Computed values

KNa4I5 (space group I4/mmm) / r2SCAN meta-GGA / heat of formation: -1.63 eV/atom
AgC2O2 (space group P21/c), P substituting for C (site 2 of 2), 6.25% P / DFT (PBEsol) / unit-cell edge length a: 3.430 angstrom / lattice constant b: 8.091 angstrom / unit-cell parameter c: 9.819 angstrom / d_avg (doped site to nearest atom): 1.557 angstrom / ΔV/V (per-atom volumes): 3.178 %